First-principles data

compound; space group; system; theory; remark; result
tetragonal ZnIn2SnAs4; I-42m; p-type carriers; r²SCAN + SOC; The undoped crystal's own electrons and holes change the coefficient by 10 μV/K or more up to 10¹⁸ per cm³ at 300 K, up to 10¹⁹ at 600 K and up to 10¹⁹ at 900 K, and the second set's often at heavier doping and lower temperature too. Those values, of which some even have their sign reversed, hang on the gap, and on giving electrons and holes the same relaxation time. r2SCAN usually makes a gap too narrow. HSE06 gives these bands a gap of 0.49 eV; "highest power factor over relaxation time (with a coefficient of at least 100 microvolt per K, 300 K) 6.0 ×10¹⁰ W/(m K² s); highest power factor over relaxation time (with a coefficient of at least 100 microvolt per K, 600 K) 28 ×10¹⁰ W/(m K² s)"
Tl2MnHf2Se6; C2/m; -; r²SCAN+rVV10; -; isochoric specific heat at 298 K 0.205 J/(g K)